Crystal	Symmetry	experiment	Functional	Result
Ca2H6Os	Fm-3m	-	r2SCAN	calculated density 4.89 g/cm³; energy relative to competing phases -257 meV atom⁻¹; cohesive energy Ec 3.63 eV atom⁻¹
AsMnO3	Pnma	-	r²SCAN+U	calculated density 4.34 g/cm³; energy relative to competing phases 80 meV atom⁻¹
Au3Ca2Ga6	P-62m	-	r2SCAN	calculated density 8.18 g/cm³; energy relative to competing phases 10 meV atom⁻¹; cohesive energy Ec 3.39 eV atom⁻¹; electronic density of states at the Fermi level N(EF) 0.32 per eV per atom
CaCoF6Li	P-31c	-	r2SCAN	calculated density 3.47 g/cm³; energy relative to competing phases -4 meV atom⁻¹; cohesive energy Ec 4.62 eV atom⁻¹
FO4Sb3	P2/c	-	r²SCAN+rVV10	calculated density 5.85 g/cm³; energy relative to competing phases 9 meV atom⁻¹; cohesive energy Ec 4.21 eV atom⁻¹
NiAs-type TiSb	P63/mmc	-	r2SCAN	calculated density 6.39 g/cm³; energy relative to competing phases -54 meV atom⁻¹; cohesive energy Ec 4.18 eV atom⁻¹; electronic density of states at the Fermi level N(EF) 0.77 per eV per atom
GeSb2Te4	R3m	GeSb2Te4 (stable, layered, R-3m): density 6.467 g/cm³ (calculated from lattice parameters)	r²SCAN+D4	calculated density 6.22 g/cm³; energy relative to competing phases 18 meV atom⁻¹
InAsO4	I41/a	-	r2SCAN	calculated density 6.45 g/cm³; energy relative to competing phases 22 meV atom⁻¹; cohesive energy Ec 4.35 eV atom⁻¹
Cu3Dy2KS5	Cmcm	-	r²SCAN+rVV10	calculated density 5.48 g/cm³
scheelite-type EuMoO4	-	-	r²SCAN+U+rVV10	calculated density 6.42 g/cm³; energy relative to competing phases -52 meV atom⁻¹; electronic density of states at the Fermi level N(EF) 0.58 per eV per atom
CCuLiNa2O7P	P21/m	-	r²SCAN+U	calculated density 3.14 g/cm³; energy relative to competing phases 10 meV atom⁻¹
PbSSc2	P63/mmc	-	rev-vdW-DF2	calculated density 6.49 g/cm³; energy relative to competing phases 5 meV atom⁻¹; electronic density of states at the Fermi level N(EF) 0.60 per eV per atom
kusachiite (Bi2CuO4)	-	density 8.64 g/cm³ (kusachiite, X-ray density)	r²SCAN+U+rVV10	calculated density 8.76 g/cm³; energy relative to competing phases -27 meV atom⁻¹
AuInZr	P-62c	-	r2SCAN	calculated density 10.95 g/cm³; energy relative to competing phases 96 meV atom⁻¹; cohesive energy Ec 4.34 eV atom⁻¹; electronic density of states at the Fermi level N(EF) 0.57 per eV per atom
Ca2LaO6Ta	Pc	-	r2SCAN	calculated density 6.04 g/cm³; energy relative to competing phases -9 meV atom⁻¹; cohesive energy Ec 6.76 eV atom⁻¹
MgGa2SnN4	Pmn21	-	r2SCAN	calculated density 5.59 g/cm³; energy relative to competing phases 21 meV atom⁻¹; cohesive energy Ec 4.28 eV atom⁻¹